compound, space group, system, functional, remark, result, experimental value
CaMn6O8 (calcium manganese oxide), "Fm-3m, #225", -, PBE+U, -, cell volume per atom 15.1 Å³ per atom, -
Hf5CN4, "I4/m, #87", -, revTPSS, doubtful: it includes the strain energy of another functional's geometry, E_f -1.76 eV/atom, -
ordered In0.5Al0.5N, "P3m1, #156", -3% biaxial strain in the (0001) plane, DFT-PBE, -, lattice parameter along the a axis 3.247 angstrom; unit-cell edge length c 16.71 angstrom; density 5.544 g cm⁻³; average nearest-neighbor distance ⟨d_NN⟩ 1.979 angstrom; minimum first-shell distance around Al 1.873 angstrom; maximum first-shell bond length around aluminum 1.965 angstrom, -
ε-Bi2O3, Pccn, -, PBE+D3, -, computed direct band gap 2.267 eV, "Bi2O3 (β, tetragonal, P-421c): band gap = 2.58 eV"
WAs (tungsten arsenide), "P6_3mc, #186", -, DFT-PBEsol, -, D(E) averaged from about 0.2 eV below to about 0.2 eV above E_F 0.969 states/eV per atom, -
ordered Hf0.5Ti0.5N, "P4/mmm, #123", -, DFT (LDA), -, θ_D^el 653.2 K, -
LiFe2CuO6 (lithium iron copper oxide), "R32, #155", -, DFT-PBE, not the ground state, maximum site-projected spin moment 2.021 μB, -
ZnCdSSe, "Pmm2, #25", +2.4% uniaxial strain along [010], DFT-PBEsol, -, maximum first-shell bond length around zinc 2.459 angstrom; avg. transverse strain ε_T -0.798 %, -
W4S3Se4Te, Cm, +0.8% uniaxial strain along [010], rev-vdW-DF2, -, hole eff. mass (directional harmonic avg.) 0.907 m_0; energy relative to the unstrained structure 0.714 meV/atom; uniaxial normal stress (compression negative) 1.470 GPa, -
ordered NiGe0.25Si0.75, "Pm, #6", +2.4% biaxial strain in the (010) plane, DFT (LDA), -, D(E) averaged from about 0.2 eV below to about 0.2 eV above E_F 0.326 states/eV per atom, -
LuIn2N3 (lutetium indium nitride), "Immm, #71", -, MACE-MPA-0 (machine-learned potential), -, Hill shear modulus 100.4 GPa; Young's modulus E in the Hill approximation 250.9 GPa; VRH Poisson's ratio 0.250; longitudinal sound speed in the polycrystalline material 5.620 km/s; isotropic aggregate V_S 3.245 km/s; θ_D^el 456.5 K, -
Mo3WS6Se2, "Pm, #6", +0.5% uniaxial strain along [010], GW (G0W0 from PBE), -, computed VBM–CBM gap 1.25 eV, -
MgCdZn2O4 (magnesium cadmium zinc oxide), "P3m1, #156", -, HSE06@PBE, -, computed VBM–CBM gap 1.37 eV, -
TaMoS3Se, "P-6m2, #187", -, SCAN, "doubtful: the average over energy may be far from the value at the Fermi level itself, and can even change the other way", D(E) averaged from about 0.4 eV below to about 0.4 eV above E_F 0.323 states/eV per atom, -
hexagonal manganese monotelluride, -, -, revPBE, doubtful, D(E) averaged from about 0.2 eV below to about 0.2 eV above E_F 0.102 states/eV per atom, -
GeSbSe, "Pnna, #52", -0.75% biaxial strain in the (001) plane, PET-OMAD-S+D3(BJ) (machine-learned potential), -, "energy relative to the unstrained structure 0.597 meV/atom; average in-plane normal stress (+ tensile, − compressive) -0.493 GPa", -